First-principles data

We ran r²SCAN on an O vacancy near the interface of amorphous HfO2 on amorphous Al2O3 (1.7 Å into the amorphous HfO2 from interface 2, at a site bonded to 1 Al + 2 Hf) (remark: one site in one model; shallow levels aren't counted; includes a wider rearrangement of the stack; the carrier is trapped on other atoms nearby; a lower structure may be missing) and found that its q(EF = E_VBM), a-HfO₂ is 2 e and its most stable charge state when EF lies at the CBM of a-HfO₂ is -1 e.

When interstitial O near the interface of amorphous HfO2 on amorphous SiO2 (1.8 Å into the amorphous HfO2 from interface 2, bonded to 4 Hf at charge +2, bonded to 2 Hf + 1 Si at charge -2) is calculated with HSE (remark: one site in one model; shallow levels aren't counted; includes a wider rearrangement of the stack; the defect moves or rebonds away from this site; its depth differs with its charge), the q(EF = E_VBM), a-HfO₂ is 2 e and the most stable charge state when EF lies at the CBM of a-HfO₂ is -2 e.